Calculated properties

Q: What does HISS give for Mg₃Hf₄Zr₂ in P-1 (under 4 GPa)?
A: The volume is 22.1 Å³/atom.

Task: estimate the GGA-PBEsol result for FeCo₂AlC in P4/mmm.
Answer: volume 10.0 Å³/atom

Q: What does PET-MAD-S 1.6 (machine-learned potential) give for Li₂PbI₄ in C2/m?
A: The volume is 38.1 Å³/atom.

Q: What does r²SCAN give for Fe₂InB₂ in Cmmm?
A: The volume is 10.4 Å³/atom.

Task: estimate the LDA+U result for BeZn₂Te₃ in P3m1 (under 2 GPa).
Answer: volume 24.4 Å³/atom

Q: What does GGA-PBEsol give for SrPdAlSi₂ in I-4m2?
A: The volume is 18.2 Å³/atom.

Task: estimate the r²SCAN result for CsRbLi₄BiSb in Pmm2.
Answer: volume 31.8 Å³/atom

Task: estimate the GGA-PBEsol result for Ce₂O₂S in P-3m1.
Answer: volume 17.6 Å³/atom

Task: estimate the GGA-PBEsol result for RbMgSbI6 in P312.
Answer: volume 44.9 Å³/atom

Task: estimate the rVV10 result for Ga₇AlS₈ in P3m1.
Answer: volume 22.4 Å³/atom

Task: estimate the PBEsol+U result for SrAg₃Ga in I4mm.
Answer: volume 22.0 Å³/atom

Q: What does LDA give for Zn₂SnSiN₄ in I-4 ((001)-plane biaxial strain: -1%)?
A: The volume is 11.3 Å³/atom.

Task: estimate the r²SCAN result for Pb₄S₂SeTe in I-4m2 (under 1.5 GPa).
Answer: volume 28.8 Å³/atom

Q: What does HSE give for RbCN in Pmmn?
A: The volume is 26.9 Å³/atom.

Q: What does GGA-PBEsol give for MgHgTe2 in C2/m?
A: The volume is 28.8 Å³/atom.

Q: What does MACE-MPA-0 (machine-learned potential) give for TaSi in P-6m2 (remark: doubtful: it relaxed to a cell whose proportions differ from the given one's by over 8%)?
A: The volume is 16.0 Å³/atom.